r2SCAN+D3(BJ)-ATM predicts that CdHgC4N4Se4 (space group #82) has a mean electronic relative permittivity of 3.568, a long-wavelength refractive index (mean over directions) of 1.889 and a birefringence (extraordinary less ordinary index) of -0.135.

r2SCAN meta-GGA gives CsRb3Ca4As2Sb2 (space group #107) a mean electronic relative permittivity of 5.392 and a long-wavelength refractive index (mean over directions) of 2.322.

r2SCAN meta-GGA predicts that zirconium titanium oxide (ZrTiO4) (space group #109) has a mean electronic relative permittivity of 5.722, a long-wavelength refractive index (mean over directions) of 2.392 and a birefringence (extraordinary less ordinary index) of 0.160. When ZrTiO4 (Pbcn) is measured, the refractive index is 2.2 (film, at 500 nm).

r2SCAN meta-GGA predicts that rubidium aluminum bromide (RbAlBr6) (space group #1) has a mean electronic relative permittivity of 2.771 and a long-wavelength refractive index (mean over directions) of 1.665.